First-principles data

When a slab cut parallel to the (110) plane of CdLu (≈13 Å thick, Cd → Hg substitution at the outermost Cd sites) is calculated with DFT-PBEsol, the average nearest-neighbor distance is 3.081 Å, the vertical distance between the top and bottom atoms is 10.20 Å and the nearest-neighbour distance from a substitution site to the rest of the slab is 3.025 Å. When the Au3Mn(0001) surface [P63/mmc, #194] (t_film = 7.0 Å) is calculated with DFT-PBEsol (remark: not the ground state), the average nearest-neighbor distance is 2.796 Å, the film thickness (nucleus to nucleus) is 4.760 Å and the minimum interatomic distance is 2.770 Å.